Simulation summary

CsHg4As3 (space group P4/mmm) by r2SCAN => formation energy 0.0 eV per atom
LiNiPd2 (space group P4mm) by r2SCAN => formation energy -0.2 eV per atom
ThOs2B2 (space group I4/mmm) by r2SCAN => formation energy -0.4 eV per atom
TlHg2SbTe4 (space group R-3m) by r2SCAN+rVV10 => formation energy -0.2 eV per atom
CoNi14In7 (space group Amm2) by r2SCAN => formation energy -0.1 eV per atom
MnMoN (space group I41md) by r2SCAN => formation energy -0.4 eV per atom
K3BeH5 (space group Pnma) by r2SCAN+rVV10 => formation energy -0.4 eV per atom
Fe4AlGe3 (space group R3) by r2SCAN => formation energy 0.0 eV per atom
GdIr4Zn (space group Cmmm) by r2SCAN => formation energy -0.3 eV per atom
La4BiO4I (space group Pmmn) by r2SCAN+rVV10 => formation energy -3.1 eV per atom
BeV2O6 (space group I4/mmm) by PBEsol => formation energy -2.4 eV per atom
Cs2CrSnCl6 (space group I4/mmm) by r2SCAN+rVV10 => formation energy -1.8 eV per atom
FeC2N4H2 (space group Pnnm) by r2SCAN+rVV10 => formation energy 0.0 eV per atom
K2MnP2O7 (space group P-421m) by r2SCAN+U => formation energy -2.5 eV per atom
CsGaCl4 (space group P21/m) by optB86b-vdW => formation energy -1.7 eV per atom
Ba2SiO4 (space group Cmc21) by PBE => formation energy -2.9 eV per atom [expt.: Ba2SiO4 (Pnma): formation enthalpy = -544.8 kcal/mol]